DFT results

DFT-PBEsol run on Sn2SiGe3 [P3m1] (remark: doubtful) finished: density of states within about 0.2 eV of the Fermi level = 0.058 states/eV per atom
DFT-PBE run on Si2CGe (11-20) [R3m], thickness t = 8.3 Å finished: density of states within about 0.2 eV of the Fermi level = 0.288 states/eV per atom
DFT (LDA) run on L10 MnGa (110), thickness t = 5.6 Å finished: density of states within about 0.2 eV of the Fermi level = 0.796 states/eV per atom, spin polarisation near the Fermi level = -1.77 %, largest spin moment on one atom = 2.468 μB
DFT-PBEsol run on Mn3Sn (0001) [P6_3/mmc], thickness t = 6.4 Å finished: density of states within about 0.2 eV of the Fermi level = 1.319 states/eV per atom, spin polarisation near the Fermi level = -2.15 %, largest spin moment on one atom = 2.267 μB
DFT-PBEsol run on VWCN (11-20) [R3m], thickness t = 6.1 Å finished: density of states within about 0.2 eV of the Fermi level = 0.497 states/eV per atom
RPBE run on Ni2PAs [C2/m] finished: density of states within about 0.2 eV of the Fermi level = 0.446 states/eV per atom
DFT-PBEsol run on Hf2Zr3N5 (010) [Immm], thickness t = 6.8 Å finished: density of states within about 0.2 eV of the Fermi level = 0.348 states/eV per atom
DFT-PBE run on Ni6AuCu2Sn3 [P-3m1], (10-10) surface, 7.3 Å film finished: density of states within about 0.2 eV of the Fermi level = 0.703 states/eV per atom
DFT-r2SCAN run on hexagonal close-packed Y (10-10), thickness t = 9.3 Å finished: density of states within about 0.2 eV of the Fermi level = 1.805 states/eV per atom
DFT-PBE run on VRuO4 [P21/c], (010) surface, 9.5 Å film finished: density of states within about 0.2 eV of the Fermi level = 0.631 states/eV per atom
DFT-PBEsol run on Pd, (111) slab, ≈13 Å thick, Pd → Ru substitution at the outermost Pd sites finished: density of states within about 0.2 eV of the Fermi level = 1.649 states/eV per atom
DFT-r2SCAN run on Mn2CoPd (110) [P4/mmm], thickness t = 4.1 Å finished: density of states within about 0.2 eV of the Fermi level = 0.603 states/eV per atom, spin polarisation near the Fermi level = -48.39 %, largest spin moment on one atom = 3.898 μB